Relaxed structures from a DFT study of these cases:
- an O vacancy with added N near the interface of amorphous SiO2 on amorphous InGaZnO4
- an O vacancy near the interface of amorphous SiO2 on amorphous InGaZnO4

They can include metastable forms and reference structures, such as a clean host or a free molecule. Learned potentials proposed many of the starting structures, and made any amorphous part.

A periodic cell (Ga20In20NO149Si35Zn20, charge +4, net moment 1 μB), relaxed in HSE06:
245
Lattice="11 0 0 0 11 0 0 0 26.3236" pbc="T T T"
O 6.972 4.566 0.137
O 6.687 1.873 0.349
Zn 8.833 2.097 0.286
Ga 6.213 0.11 0.505
O 4.691 3.818 0.465
Zn 0.739 5.673 0.468
O 2.433 2.297 0.594
O 1.664 7.558 0.603
O 1.928 10.376 0.602
In 5.447 5.8 0.976
O 9.819 6.237 1.016
O 6.654 7.486 0.957
O 9.911 9.391 1.06
Ga 0.736 9.021 1.387
Zn 3.091 3.759 1.844
O 9.136 3.015 1.949
O 1.175 4.453 1.916
In 7.957 8.739 1.897
In 2.026 0.91 2.063
N 9.505 6.946 2.074
O 6.527 10.453 2.19
Ga 10.782 3.45 2.623
O 4.42 5.203 2.701
O 10.648 7.354 2.684
O 0.921 9.868 3.044
O 0.427 1.741 3.084
Zn 7.923 2.205 3.136
Zn 5.168 9.497 3.131
O 3.565 10.713 3.125
O 6.079 2.675 3.254
O 3.12 2.367 3.443
Ga 5.681 4.359 3.856
Zn 3.89 6.655 3.906
O 8.16 8.718 3.933
In 4.907 1.21 4.031
O 7.11 5.457 3.97
O 5.261 7.869 4.049
O 10.316 4.313 4.221
Ga 2.262 10.015 4.271
O 8.501 0.884 4.384
In 10.591 0.596 4.583
In 10.048 8.035 4.616
Zn 0.834 5.176 4.835
Zn 6.949 7.248 4.867
Zn 7.56 10.276 4.872
O 5.668 10.518 4.928
O 2.511 6.039 4.968
Ga 2.52 2.218 5.224
In 8.59 4.772 5.29
O 2.92 8.748 5.342
O 1.807 0.47 5.416
O 4.848 4.509 5.513
O 10.695 9.739 5.552
O 8.747 6.822 5.744
O 4.228 1.854 5.939
O 7.32 3.201 5.851
O 0.306 6.879 5.962
Zn 4.797 9.146 6.045
O 1.804 3.678 6.059
O 10.274 1.695 6.273
Ga 3.249 4.885 6.392
Ga 2.024 7.509 6.39
In 8.207 1.5 6.66
O 6.189 7.942 6.838
Ga 5.736 3.535 6.879
O 8.06 10.387 6.888
Zn 10.672 3.161 7.342
O 9.439 4.819 7.329
O 3.224 6.442 7.413
Ga 9.995 6.653 7.379
Zn 10.024 9.836 7.39
In 1.855 10.617 7.453
Ga 4.455 0.989 7.647
O 4.1 10.184 7.601
O 6.128 1.82 7.797
Ga 7.469 8.845 7.835
O 3.978 3.91 7.947
O 6.451 4.945 7.943
O 1.63 8.615 7.879
Zn 5.308 6.67 8.097
O 9.186 8.182 8.099
O 2.679 1.383 8.197
O 8.894 2.489 8.424
O 0.102 10.866 8.624
Ga 7.999 4.126 8.703
O 0.342 6.326 8.717
Ga 2.507 3.107 8.759
O 0.734 3.509 8.918
In 2.227 7.122 9.358
O 4.312 7.697 9.49
O 6.821 9.174 9.52
Zn 9.725 1.154 9.649
O 4.809 0.686 9.743
Ga 10.806 4.919 9.72
Ga 6.431 1.523 9.774
In 4.702 9.629 9.78
Zn 5.041 4.392 9.855
O 6.752 3.327 10.044
O 8.967 5.016 10.025
Zn 0.778 9.776 10.246
O 7.909 0.637 10.313
O 3.329 3.085 10.439
O 3.385 5.702 10.552
O 6.171 6.051 10.584
O 2.744 10.151 10.804
In 8.294 9.624 10.968
In 3.106 1.143 11.1
O 1.272 8.057 11.067
O 10.229 10.607 11.068
Ga 7.874 5.933 11.267
Ga 4.694 6.828 11.342
O 0.549 5.071 11.387
O 9.782 2.427 11.479
Zn 2.413 4.391 11.567
O 8.862 7.437 11.659
O 5.98 1.771 11.977
In 7.809 2.717 11.98
O 1.329 1.706 12.116
O 4.747 8.595 12.06
Ga 10.655 0.977 12.337
In 0.171 6.96 12.453
Zn 10.639 3.887 12.639
O 7.569 4.688 12.624
In 2.717 9.011 12.822
O 7.519 9.604 12.866
O 3.68 1.087 13.1
O 4.528 5.837 13.087
Si 5.245 1.452 13.399
O 2.179 6.965 13.431
O 2.428 4.289 13.505
O 10.178 5.536 13.646
Zn 8.493 7.997 13.573
Ga 5.757 9.215 13.622
O 9.864 -0.001 13.692
O 10.381 8.375 13.794
O 1.31 10.161 13.777
O 5.921 0.114 14.007
In 6.002 4.562 13.999
Si 3.107 5.729 13.956
O 8.263 2.119 14.051
In 2.072 2.202 14.071
O 10.864 2.604 14.075
Zn 7.876 0.18 14.16
O 5.245 2.752 14.314
Si 10.839 9.832 14.329
O 6.727 7.778 14.455
O 4.087 9.182 14.569
Si 9.518 2.555 15.019
Si 9.818 5.497 15.237
O 3.512 5.707 15.505
O 8.735 6.684 15.543
O 9.2 4.041 15.566
O 6.437 5.408 15.71
Si 7.105 6.836 15.76
O 10.437 9.948 15.897
O 2.168 2.066 16.013
O 0.173 5.716 16.063
O 9.79 1.524 16.218
Si 4.056 9.647 16.154
O 5.413 10.462 16.43
O 7.925 10.81 16.43
O 2.777 10.546 16.495
Si 9.542 0.008 16.735
O 4.449 3.721 16.966
Si 3.687 5.131 17.03
O 6.687 7.572 17.115
O 4.153 8.374 17.121
Si 2.494 1.012 17.165
Si 6.54 0.173 17.3
O 6.292 1.769 17.355
O 2.185 4.979 17.619
Si 0.682 5.575 17.59
Si 4.974 2.546 17.935
Si 5.274 7.529 17.93
O 3.791 1.448 18.042
O 4.587 6.074 17.992
O 1.25 0.893 18.167
O 0.68 7.067 18.206
O 9.864 10.82 18.281
O 10.651 4.637 18.41
O 6.583 10.579 18.795
Si 10.931 0.774 19.061
O 10.139 2.164 19.203
O 5.358 3.169 19.377
O 5.722 8.139 19.364
O 2.663 8.206 19.571
Si 10.398 3.669 19.675
Si 1.223 7.471 19.66
Si 5.906 9.659 19.937
O 0.215 8.504 20.384
O 4.389 10.051 20.359
O 0.318 0.157 20.483
O 3.162 4.067 20.508
O 1.408 6.128 20.532
O 0.692 3.621 20.623
O 9.149 4.165 20.591
Si 4.747 3.9 20.666
O 5.299 5.413 20.879
Si 3.358 8.911 20.855
Si 1.795 4.671 21.081
Si 0.639 9.798 21.268
O 6.758 9.806 21.291
O 4.035 7.719 21.738
O 2.194 9.653 21.694
O 5.068 3.042 21.995
Si 4.983 6.462 22.059
Si 8.87 3.947 22.16
O 7.667 2.917 22.406
O 6.422 7.034 22.487
O 8.923 7.944 22.633
O 10.794 9.832 22.622
O 1.871 4.823 22.694
Si 6.715 10.369 22.815
Si 6.219 2.461 22.949
O 10.23 3.507 22.926
O 8.463 5.351 22.881
O 6.124 0.863 22.955
Si 7.875 6.822 23.089
O 4.324 5.641 23.33
Si 9.447 9.335 23.277
O 8.283 10.445 23.25
O 5.878 9.437 23.822
Si 2.925 5.025 23.876
O 5.963 3.043 24.456
Si 10.536 3.576 24.505
O 3.026 3.591 24.647
O 7.674 6.912 24.726
O 2.768 0.809 24.851
O 0.689 2.533 24.918
O 2.349 6.176 24.923
O 9.785 9.106 24.856
O 2.826 8.989 24.978
O 9.071 3.345 25.2
O 10.799 5.081 25.152
Si 2.247 2.308 25.293
In 6.15 8.294 25.406
In 8.709 5.381 25.682
Si 2.801 7.531 25.701
Si 3.063 10.447 25.696
O 9.719 0.609 25.983
Si 6.023 3.265 26.044
Si 9.301 10.113 26.011
O 4.342 7.243 26.164
O 7.631 9.913 26.224
O 4.587 10.455 26.301

A periodic cell (Ga20In20NO149Si35Zn20, charge +3, net moment 2 μB), relaxed in HSE06:
245
Lattice="11 0 0 0 11 0 0 0 26.3236" pbc="T T T"
Si 9.252 10.101 0.01
O 7.595 9.933 0.13
O 6.729 1.909 0.33
O 9.734 0.542 0.389
O 1.56 7.636 0.414
Zn 8.815 2.158 0.51
O 4.669 3.753 0.51
Ga 6.264 0.178 0.638
Zn 0.438 5.797 0.64
O 2.048 10.475 0.608
O 2.228 2.467 0.689
In 5.35 5.789 0.844
O 9.521 6.149 1.004
O 6.5 7.522 1.123
O 9.971 9.072 1.124
Ga 0.85 9.171 1.306
In 8.443 7.644 1.782
Zn 3.052 3.796 1.932
In 1.934 0.99 2.137
O 9.026 3.149 2.159
O 1.031 4.668 2.24
O 6.217 10.869 2.426
O 4.342 5.267 2.644
Ga 10.663 3.511 2.821
O 0.857 10.207 2.94
O 1.283 7.72 2.962
Zn 5.106 9.406 3.08
O 6.003 2.727 3.188
O 3.524 10.608 3.163
O 0.427 1.904 3.269
N 0.187 7.248 3.264
O 3.149 2.333 3.403
Zn 7.861 2.389 3.446
O 8.231 8.525 3.636
Ga 5.615 4.392 3.785
In 4.978 1.096 3.925
O 7.046 5.512 3.944
Zn 3.832 6.64 3.925
Zn 7.504 10.293 3.955
O 5.139 7.913 4.215
Zn 0.801 5.463 4.301
Ga 2.159 9.985 4.251
O 8.555 0.825 4.383
O 10.301 4.285 4.54
In 10.636 0.642 4.702
In 9.878 8.126 4.901
O 2.452 6.035 4.992
Zn 6.833 7.261 4.954
O 5.847 10.479 4.972
Ga 2.627 2.173 5.208
O 1.809 0.496 5.377
O 4.773 4.508 5.44
In 8.42 4.84 5.417
O 2.743 8.859 5.526
O 7.303 3.079 5.624
O 10.799 9.766 5.616
O 8.563 6.869 5.827
O 4.335 1.811 5.869
O 1.855 3.567 6.117
O 0.195 6.869 6.053
Zn 4.897 9.125 6.056
O 10.229 1.744 6.439
Ga 3.211 4.888 6.407
In 8.097 1.33 6.544
Ga 1.917 7.457 6.464
Zn 10.91 3.549 6.564
Ga 5.678 3.441 6.737
O 6.222 7.894 6.973
O 8.269 10.339 7.075
O 9.464 4.733 7.3
In 2.018 10.423 7.32
O 3.062 6.372 7.45
Zn 10.129 9.747 7.544
O 6.158 1.729 7.636
Ga 10.065 6.543 7.552
O 4.18 10.104 7.605
Ga 4.495 0.917 7.667
O 6.593 4.85 7.664
O 3.973 3.82 7.901
Ga 7.549 8.833 7.864
O 2.71 1.28 8.039
O 1.538 8.531 8.008
O 9.252 8.081 8.174
Zn 5.691 6.601 8.432
O 8.527 2.209 8.507
O 0.329 10.885 8.513
Zn 10.39 1.569 8.581
Ga 2.416 2.968 8.594
O 0.569 3.231 8.75
Ga 7.942 4.009 8.668
O 0.42 6.079 8.766
In 2.289 7 9.391
Ga 6.682 1.49 9.505
O 4.34 7.664 9.516
O 6.9 9.256 9.541
O 4.932 0.714 9.695
Ga 10.782 4.658 9.719
In 4.768 9.615 9.848
O 6.597 3.313 9.934
Zn 4.826 4.109 9.918
O 8.95 4.936 9.918
Zn 0.874 9.727 10.177
O 3.131 2.994 10.32
O 6.291 6.161 10.418
O 3.502 5.556 10.557
O 2.825 10.145 10.808
O 7.605 0.744 10.867
O 10.252 10.487 10.896
O 1.347 8.009 11.043
In 8.325 9.738 11.002
In 3.148 1.125 11.167
Ga 7.93 5.867 11.234
Ga 4.776 6.747 11.342
O 9.753 2.551 11.447
O 0.538 4.989 11.352
Zn 2.371 4.316 11.567
O 8.954 7.323 11.671
In 7.728 2.624 11.915
Ga 10.574 0.972 11.99
O 4.781 8.543 12.036
O 1.281 1.653 12.057
O 5.674 2.489 12.324
In 0.128 6.946 12.369
O 7.577 4.641 12.56
Zn 10.529 3.893 12.653
In 2.718 8.94 12.808
O 7.588 9.523 12.903
O 4.577 5.757 13.066
O 3.598 1.158 13.194
O 2.207 6.898 13.359
O 9.909 0.07 13.497
O 2.475 4.221 13.486
Si 5.133 1.574 13.579
Zn 8.509 7.906 13.576
Ga 5.767 9.225 13.567
O 5.936 0.165 13.689
O 10.211 5.551 13.654
O 10.402 8.414 13.704
O 1.354 10.156 13.743
In 5.981 4.288 13.933
Si 3.136 5.673 13.914
Zn 7.897 0.192 14.018
O 8.229 2.127 14.046
In 1.909 2.15 14.085
O 10.846 2.717 14.146
Si 10.838 9.893 14.19
O 6.633 7.761 14.4
O 4.087 9.235 14.524
O 5.187 2.601 14.79
Si 9.473 2.592 15.012
Si 9.763 5.507 15.214
O 8.656 6.697 15.423
O 3.45 5.707 15.487
O 9.105 4.074 15.553
O 6.379 5.34 15.567
Si 7.007 6.776 15.651
O 10.39 10.033 15.754
O 2.084 2.078 16.042
O 0.055 5.754 16.123
Si 4.058 9.726 16.098
O 9.754 1.576 16.226
O 5.402 10.604 16.269
O 7.907 10.834 16.39
O 2.76 10.579 16.49
Si 9.523 0.04 16.671
O 4.385 3.771 17.048
Si 3.604 5.161 17.019
O 6.652 7.473 17.051
O 4.212 8.495 17.11
Si 6.522 0.22 17.23
Si 2.469 1.037 17.18
O 6.309 1.811 17.379
O 2.102 5.01 17.613
Si 0.592 5.579 17.627
Si 4.968 2.567 17.927
Si 5.262 7.543 17.885
O 3.796 1.456 18.027
O 4.476 6.146 17.966
O 1.265 0.914 18.245
O 9.885 10.811 18.209
O 0.585 7.06 18.277
O 10.594 4.613 18.463
O 6.518 10.551 18.699
Si 10.901 0.756 19.064
O 10.075 2.132 19.262
O 5.741 8.118 19.328
O 5.388 3.158 19.381
O 2.621 8.17 19.599
Si 10.351 3.64 19.727
Si 1.18 7.439 19.715
Si 5.895 9.647 19.879
O 4.378 10.026 20.316
O 3.147 4.047 20.406
O 0.23 0.094 20.49
O 0.194 8.45 20.497
O 0.671 3.563 20.639
Si 4.729 3.909 20.626
O 1.381 6.081 20.559
O 9.146 4.193 20.688
O 5.266 5.427 20.843
Si 3.351 8.902 20.847
Si 1.795 4.612 21.044
O 6.76 9.814 21.228
Si 0.626 9.781 21.318
O 4.061 7.736 21.747
O 2.202 9.672 21.686
O 5.011 3.07 21.979
Si 5.008 6.466 22.043
Si 8.857 4.013 22.26
O 7.599 3.048 22.506
O 6.47 6.994 22.452
O 1.925 4.71 22.651
O 10.854 9.834 22.722
Si 6.761 10.407 22.743
O 6.103 0.877 22.843
O 8.909 8.048 22.824
Si 6.151 2.474 22.933
O 10.2 3.505 23.005
O 8.534 5.428 23.061
O 8.336 10.611 23.116
Si 7.857 6.906 23.213
O 4.36 5.623 23.306
Si 9.449 9.483 23.366
Si 2.918 5.088 23.834
O 6.05 9.436 23.806
O 5.813 2.95 24.457
Si 10.58 3.501 24.572
O 2.317 6.366 24.665
O 2.968 3.753 24.777
O 7.589 6.976 24.837
O 0.731 2.406 24.85
O 2.871 9.118 24.937
O 2.984 0.97 25.008
O 9.715 9.409 24.964
O 10.899 4.977 25.23
O 9.141 3.234 25.31
Si 2.261 2.41 25.373
In 6.122 8.449 25.534
In 8.717 5.318 25.611
Si 2.751 7.614 25.573
Si 3.187 10.519 25.716
Si 5.981 3.242 26.021
O 4.274 7.287 26.111
O 6.892 4.589 26.31
O 4.729 10.375 26.29

A periodic cell (Ga20In20NO149Si35Zn20, charge +2, net moment 1 μB), relaxed in HSE06:
245
Lattice="11 0 0 0 11 0 0 0 26.3236" pbc="T T T"
O 6.838 4.59 0.025
Si 9.199 10.117 0.012
O 7.534 9.937 0.099
O 6.666 1.908 0.346
O 9.65 0.564 0.399
O 1.508 7.578 0.44
O 4.607 3.758 0.515
Ga 6.208 0.17 0.641
Zn 8.757 2.181 0.58
Zn 0.422 5.842 0.617
O 2.177 2.452 0.727
O 1.986 10.377 0.718
In 5.286 5.792 0.869
O 9.499 6.152 1.071
O 6.437 7.531 1.122
O 9.878 9.082 1.127
Ga 0.743 9.027 1.531
In 8.373 7.667 1.753
Zn 3.015 3.797 1.961
In 1.907 0.969 2.178
O 9.023 3.188 2.208
O 1.031 4.71 2.188
O 6.208 10.87 2.428
O 4.294 5.301 2.666
Ga 10.673 3.572 2.848
N 0.805 7.633 3.046
O 0.769 10.303 3.035
Zn 5.092 9.419 3.117
O 5.989 2.768 3.203
O 2.1 8.012 3.22
O 3.524 10.637 3.194
O 0.45 1.991 3.312
O 3.146 2.353 3.423
Zn 7.847 2.443 3.509
O 8.296 8.552 3.607
Ga 5.582 4.446 3.789
Zn 3.663 6.774 3.838
In 4.981 1.115 3.93
O 7.037 5.547 3.932
Zn 7.523 10.306 3.941
Zn 0.815 5.772 4
O 5.115 7.915 4.243
Ga 2.171 9.893 4.225
O 8.566 0.838 4.375
O 10.379 4.477 4.504
In 10.667 0.631 4.665
In 9.975 8.124 4.796
O 2.425 5.987 5.032
Zn 6.825 7.28 4.961
O 5.872 10.484 4.968
Ga 2.627 2.147 5.221
O 1.816 0.479 5.37
In 8.449 4.902 5.382
O 4.795 4.496 5.458
O 7.357 3.121 5.604
O 10.759 9.776 5.625
O 2.753 8.94 5.675
O 8.605 6.931 5.771
O 4.338 1.785 5.878
O 0.218 6.969 6.06
Zn 4.914 9.132 6.059
O 1.919 3.493 6.271
O 10.254 1.824 6.368
Zn 10.941 3.643 6.412
Ga 3.227 4.897 6.384
In 8.134 1.358 6.515
Ga 1.948 7.46 6.51
Ga 5.714 3.468 6.747
O 6.247 7.892 6.969
O 8.26 10.389 7.125
O 9.498 4.776 7.266
In 2.06 10.42 7.296
O 3.086 6.359 7.474
Ga 10.085 6.586 7.533
Zn 10.121 9.765 7.52
O 6.198 1.756 7.613
O 4.257 10.109 7.637
Ga 4.537 0.928 7.668
O 6.642 4.877 7.658
O 4.045 3.824 7.906
Ga 7.561 8.849 7.853
O 2.756 1.248 8.099
O 1.584 8.548 8.102
O 9.257 8.1 8.188
Zn 5.725 6.603 8.436
O 0.344 10.909 8.45
Zn 10.455 1.62 8.466
O 8.566 2.227 8.482
Ga 2.43 2.979 8.499
Ga 7.987 4.024 8.645
O 0.596 3.243 8.761
O 0.437 6.107 8.758
In 2.328 6.98 9.414
Ga 6.75 1.492 9.476
O 4.378 7.654 9.525
O 6.913 9.236 9.54
O 4.998 0.729 9.695
Ga 10.817 4.668 9.694
In 4.789 9.62 9.809
O 6.639 3.316 9.922
Zn 4.841 4.08 9.878
O 8.984 4.933 9.911
Zn 0.914 9.677 10.071
O 3.134 3.001 10.269
O 6.328 6.163 10.424
O 3.536 5.547 10.565
O 7.665 0.74 10.85
O 2.855 10.138 10.771
O 10.302 10.427 10.861
In 8.363 9.714 10.96
In 3.158 1.127 11.089
O 1.389 8.004 11.068
Ga 7.964 5.86 11.225
O 0.563 4.99 11.34
Ga 4.808 6.74 11.338
O 9.787 2.54 11.441
Zn 2.393 4.292 11.541
O 8.989 7.312 11.667
Ga 10.598 0.939 11.918
In 7.764 2.64 11.878
O 1.299 1.628 12.028
O 4.787 8.526 12.044
O 5.721 2.499 12.327
In 0.152 6.932 12.367
Zn 10.579 3.87 12.639
O 7.609 4.643 12.56
In 2.722 8.932 12.771
O 7.594 9.505 12.856
O 3.625 1.156 13.127
O 4.595 5.744 13.072
O 9.933 0.057 13.447
O 2.219 6.882 13.367
O 2.491 4.199 13.466
Si 5.149 1.565 13.553
O 10.237 5.529 13.649
Zn 8.524 7.906 13.561
Ga 5.772 9.219 13.553
O 5.951 0.154 13.672
O 10.418 8.402 13.7
O 1.374 10.147 13.75
Zn 7.921 0.192 13.896
In 5.995 4.266 13.912
Si 3.147 5.652 13.903
In 1.93 2.11 14.045
O 8.248 2.112 14.021
O 10.872 2.706 14.152
Si 10.85 9.888 14.168
O 6.66 7.78 14.412
O 4.091 9.234 14.516
O 5.181 2.581 14.776
Si 9.487 2.572 14.993
Si 9.769 5.482 15.199
O 8.667 6.675 15.413
O 9.104 4.052 15.535
O 6.379 5.336 15.542
O 3.442 5.679 15.484
Si 7.019 6.764 15.642
O 10.371 10.031 15.724
O 2.111 2.043 16.006
O 0.052 5.716 16.126
Si 4.061 9.713 16.089
O 9.744 1.562 16.217
O 5.389 10.614 16.268
O 7.897 10.814 16.43
O 2.755 10.545 16.507
Si 9.51 0.026 16.66
Si 3.6 5.144 17.015
O 4.384 3.756 17.051
O 6.667 7.439 17.057
O 4.232 8.479 17.096
Si 6.511 0.212 17.239
Si 2.471 1.018 17.164
O 6.306 1.805 17.398
O 2.099 4.993 17.62
Si 0.582 5.543 17.63
Si 4.958 2.554 17.936
Si 5.27 7.521 17.878
O 3.788 1.44 18.026
O 4.472 6.13 17.96
O 1.259 0.929 18.226
O 9.903 10.783 18.191
O 0.553 7.024 18.283
O 10.591 4.572 18.47
O 6.471 10.544 18.709
Si 10.903 0.736 19.049
O 10.057 2.098 19.265
O 5.733 8.098 19.327
O 5.356 3.143 19.397
O 2.583 8.122 19.61
Si 10.333 3.604 19.736
Si 1.135 7.405 19.723
Si 5.856 9.628 19.883
O 4.331 9.982 20.317
O 3.118 4.059 20.415
O 0.245 0.071 20.469
O 0.15 8.429 20.491
Si 4.697 3.894 20.643
O 1.314 6.053 20.581
O 0.65 3.523 20.655
O 9.125 4.157 20.691
O 5.258 5.401 20.873
Si 3.313 8.856 20.858
Si 1.756 4.59 21.064
O 6.711 9.812 21.234
Si 0.593 9.756 21.315
O 2.163 9.621 21.699
O 4.024 7.694 21.757
O 4.955 3.043 21.992
Si 4.974 6.431 22.078
Si 8.814 4.001 22.265
O 7.543 3.048 22.499
O 6.42 6.979 22.507
O 1.882 4.681 22.668
O 10.801 9.831 22.703
O 8.86 8.047 22.843
Si 6.715 10.401 22.752
O 6.059 0.872 22.867
Si 6.104 2.469 22.953
O 10.138 3.475 23.03
O 8.5 5.426 23.035
O 8.291 10.611 23.108
Si 7.825 6.891 23.241
O 4.313 5.58 23.325
Si 9.404 9.486 23.372
O 6.006 9.422 23.805
Si 2.871 5.046 23.861
O 5.776 2.962 24.471
Si 10.507 3.494 24.602
O 2.271 6.325 24.685
O 2.91 3.698 24.787
O 0.656 2.402 24.896
O 7.57 6.96 24.866
O 2.796 9.086 24.975
O 9.68 9.437 24.963
O 2.872 0.912 25.08
O 10.824 4.98 25.236
O 9.07 3.235 25.346
Si 2.188 2.375 25.417
In 6.052 8.45 25.541
Si 2.686 7.58 25.604
In 8.675 5.315 25.688
Si 3.088 10.465 25.805
Si 5.927 3.244 26.043
O 4.227 7.264 26.103
O 4.665 10.347 26.316

A periodic cell (Ga20In20NO149Si35Zn20, charge +2, net moment 1 μB), relaxed in HSE06:
245
Lattice="11 0 0 0 11 0 0 0 26.3236" pbc="T T T"
O 6.863 4.579 0.012
Si 9.259 10.095 0.034
O 7.594 9.915 0.159
O 6.704 1.895 0.335
O 9.713 0.545 0.408
O 4.639 3.744 0.517
O 1.529 7.596 0.466
Ga 6.245 0.161 0.642
Zn 8.788 2.153 0.561
O 2.217 2.433 0.705
Zn 0.429 5.827 0.653
O 2.046 10.421 0.685
In 5.316 5.779 0.872
O 9.512 6.147 1.074
O 6.484 7.5 1.102
O 9.979 9.055 1.128
Ga 0.862 9.114 1.465
In 8.413 7.677 1.768
Zn 3.019 3.795 1.942
In 1.907 0.989 2.181
O 9.006 3.174 2.187
O 1.039 4.645 2.173
O 6.167 10.895 2.428
O 4.274 5.309 2.649
Ga 10.65 3.548 2.832
O 0.728 10.312 2.981
O 1.785 8.001 3.113
Zn 5.062 9.442 3.128
O 5.962 2.785 3.21
O 3.46 10.612 3.193
O 0.435 1.977 3.309
O 3.132 2.355 3.421
N 0.582 7.417 3.359
Zn 7.819 2.471 3.502
O 8.218 8.575 3.599
Ga 5.559 4.467 3.793
Zn 3.597 6.813 3.763
In 4.947 1.124 3.922
O 7.024 5.554 3.912
Zn 7.489 10.329 3.948
Zn 0.846 5.604 4.084
O 5.07 7.908 4.202
Ga 2.082 9.894 4.225
O 8.531 0.864 4.375
O 10.347 4.402 4.518
In 10.626 0.653 4.674
In 9.998 8.14 4.728
Zn 6.831 7.322 4.892
O 2.46 6.005 5.026
O 5.821 10.48 4.954
Ga 2.598 2.153 5.221
O 1.782 0.485 5.362
In 8.437 4.934 5.382
O 4.79 4.495 5.465
O 7.347 3.15 5.613
O 2.711 8.915 5.632
O 10.749 9.798 5.616
O 8.607 6.964 5.725
O 4.306 1.78 5.867
Zn 4.873 9.117 6.043
O 0.203 6.961 6.095
O 1.895 3.521 6.24
O 10.232 1.822 6.389
Ga 3.226 4.906 6.388
In 8.113 1.38 6.519
Zn 10.913 3.64 6.46
Ga 1.92 7.459 6.52
Ga 5.713 3.487 6.753
O 6.225 7.9 6.944
O 8.23 10.405 7.106
O 9.468 4.8 7.28
In 2.026 10.429 7.287
O 3.055 6.357 7.485
Ga 10.072 6.61 7.544
Zn 10.089 9.777 7.495
Ga 4.511 0.933 7.647
O 6.173 1.769 7.603
O 4.22 10.113 7.614
O 6.622 4.895 7.674
Ga 7.534 8.861 7.827
O 4.024 3.827 7.906
O 2.728 1.26 8.079
O 1.584 8.563 8.11
O 9.226 8.118 8.187
Zn 5.721 6.618 8.433
Zn 10.427 1.617 8.489
O 8.544 2.239 8.487
Ga 2.415 2.985 8.51
O 0.313 10.908 8.452
O 0.577 3.258 8.745
Ga 7.974 4.04 8.651
O 0.41 6.132 8.79
In 2.317 6.983 9.422
Ga 6.721 1.503 9.471
O 4.37 7.654 9.521
O 6.889 9.248 9.519
O 4.973 0.734 9.676
Ga 10.805 4.677 9.703
In 4.765 9.626 9.787
O 6.618 3.324 9.923
Zn 4.825 4.089 9.875
O 8.973 4.922 9.932
Zn 0.898 9.672 10.065
O 3.117 3 10.273
O 6.328 6.178 10.431
O 3.532 5.549 10.57
O 7.645 0.745 10.835
O 2.845 10.14 10.765
In 8.343 9.723 10.938
O 10.289 10.423 10.868
In 3.151 1.125 11.096
O 1.384 8.006 11.078
Ga 7.957 5.861 11.238
O 0.56 4.982 11.347
Ga 4.806 6.743 11.341
O 9.781 2.527 11.445
Zn 2.39 4.295 11.551
O 8.992 7.305 11.674
Ga 10.595 0.929 11.93
In 7.757 2.638 11.875
O 1.294 1.622 12.036
O 4.777 8.525 12.048
O 5.717 2.49 12.327
In 0.147 6.927 12.372
Zn 10.572 3.861 12.642
O 7.603 4.636 12.565
In 2.718 8.928 12.773
O 7.587 9.508 12.84
O 3.622 1.151 13.133
O 4.594 5.743 13.075
O 2.217 6.878 13.371
O 9.931 0.05 13.46
O 2.494 4.195 13.474
Si 5.148 1.561 13.557
Zn 8.524 7.916 13.554
Ga 5.77 9.217 13.55
O 5.95 0.151 13.681
O 10.236 5.521 13.653
O 10.418 8.396 13.712
O 1.375 10.143 13.755
Zn 7.92 0.189 13.896
In 5.993 4.264 13.917
Si 3.148 5.651 13.908
O 8.248 2.109 14.023
In 1.929 2.108 14.052
O 10.871 2.701 14.155
Si 10.852 9.882 14.179
O 6.671 7.786 14.412
O 4.094 9.23 14.521
O 5.18 2.579 14.778
Si 9.486 2.569 14.997
Si 9.772 5.479 15.205
O 8.672 6.672 15.42
O 9.106 4.049 15.542
O 6.378 5.341 15.542
O 3.448 5.68 15.488
Si 7.026 6.767 15.642
O 10.383 10.028 15.736
O 2.113 2.042 16.013
O 0.058 5.714 16.128
Si 4.067 9.71 16.093
O 9.747 1.559 16.222
O 5.397 10.607 16.278
O 7.906 10.808 16.433
O 2.763 10.545 16.509
Si 9.517 0.024 16.666
Si 3.609 5.144 17.017
O 4.394 3.756 17.052
O 6.672 7.443 17.056
O 4.234 8.475 17.101
Si 6.521 0.208 17.243
Si 2.479 1.017 17.169
O 6.314 1.802 17.399
O 2.109 4.992 17.624
Si 0.593 5.545 17.63
Si 4.967 2.553 17.936
Si 5.277 7.521 17.88
O 3.797 1.441 18.029
O 4.482 6.128 17.965
O 1.271 0.921 18.234
O 9.909 10.785 18.199
O 0.57 7.028 18.282
O 10.604 4.577 18.474
O 6.49 10.545 18.716
Si 10.914 0.735 19.055
O 10.076 2.101 19.268
O 5.743 8.098 19.328
O 5.367 3.146 19.396
O 2.602 8.13 19.608
Si 10.35 3.607 19.738
Si 1.155 7.41 19.721
Si 5.875 9.626 19.886
O 4.352 9.988 20.321
O 3.134 4.057 20.429
O 0.252 0.072 20.478
O 0.171 8.431 20.493
Si 4.715 3.894 20.646
O 1.337 6.058 20.577
O 0.666 3.531 20.66
O 9.139 4.154 20.691
O 5.273 5.402 20.877
Si 3.332 8.862 20.857
Si 1.773 4.597 21.069
O 6.732 9.799 21.239
Si 0.612 9.757 21.319
O 2.183 9.628 21.698
O 4.044 7.701 21.757
O 4.982 3.042 21.992
Si 4.993 6.438 22.077
Si 8.836 3.996 22.265
O 7.571 3.037 22.506
O 6.441 6.981 22.505
O 1.895 4.703 22.674
O 10.829 9.824 22.714
O 8.884 8.044 22.838
Si 6.745 10.394 22.754
O 6.082 0.863 22.861
Si 6.129 2.461 22.951
O 10.165 3.481 23.029
O 8.519 5.422 23.027
O 8.322 10.609 23.107
Si 7.849 6.887 23.234
O 4.328 5.596 23.33
Si 9.429 9.479 23.375
O 6.049 9.421 23.821
Si 2.889 5.058 23.866
O 5.795 2.947 24.469
Si 10.538 3.494 24.6
O 2.288 6.326 24.711
O 2.94 3.705 24.78
O 0.69 2.401 24.88
O 7.601 6.952 24.858
O 2.92 0.919 25.036
O 2.82 9.084 24.976
O 9.7 9.422 24.969
O 10.85 4.976 25.246
O 9.103 3.224 25.343
Si 2.224 2.373 25.397
In 6.099 8.433 25.548
Si 2.712 7.583 25.621
In 8.699 5.308 25.69
Si 3.146 10.479 25.767
Si 5.955 3.232 26.039
O 4.246 7.268 26.127
O 4.713 10.347 26.283
